Simulation summary

- Ag2PbSTe2 [Cmc21], on the lattice of Ag2GeSTe2: DFT-r2SCAN mean distance to the nearest neighbour 2.626 Å, mean distance from the Pb site to its 4 nearest neighbours 3.054 Å